First-principles data

V_Si near the interface of 4H-SiC with SiO2 on both polar c-plane faces, 6.4 Å from the SiO2/4H-SiC(000-1) interface (C face, interface 2), on the SiC side, site bonded to 4 C by hybrid DFT (HSE06) (remark: one site in one model; a metastable level; the defect moves or rebonds away from this site; a broken-symmetry spin state; this method missed its lab check) → transition level above valence band of 4H-SiC (+1/0) 2.11 eV, transition level below conduction band of 4H-SiC (+1/0) 1.03 eV, transition level above valence band of amorphous SiO2 (+1/0) 4.56 eV, transition level below conduction band of amorphous SiO2 (+1/0) 2.92 eV, transition level above valence band of 4H-SiC (0/-1) 2.09 eV, transition level below conduction band of 4H-SiC (0/-1) 1.05 eV